compound, space group, theory, bulk modulus K [GPa]
WNbS3Te, No. 156, r²SCAN+D3(BJ), 56